{"compound": "underdense amorphous InGaZnO4 of density 4.75 g/cm³", "system": "In atom (with a share of the trapped electrons; neighbours O at 2.14, 2.16, 2.45 and 2.48 Å; nearest metal In at 2.97 Å; 2.95 Å from the defect) at interstitial H (charge -1; as a hydroxyl; nearest metals Zn at 2.5 Å, In at 2.8 Å, Ga at 2.9 Å, In at 2.9 Å and Ga at 3.5 Å)", "method": "r2SCAN ΔSCF", "remark": "not checked against measurements; a learned potential made the glass; it may ionize in a larger cell; metals trap two of the electrons, and in HSE06 such forms are almost never as stable as charge +1; includes a lasting rearrangement of the glass; without the cell's charged background, about 0.2 eV higher per unit of positive charge", "core-level In 3d binding-energy shift (relative to its element's mean in the defect-free film) [eV]": -0.67}